Simulation summary

[r²SCAN] K2TiS3 in Amm2: density = 2.28 g/cm³, energy above competing phases = 38 meV/atom, cohesive energy = 4.10 eV/atom
[r²SCAN] tetragonal TmIrPd8 in P4/m, no. 83 (remark: 4f levels left out): calculated band gap = 0.0 eV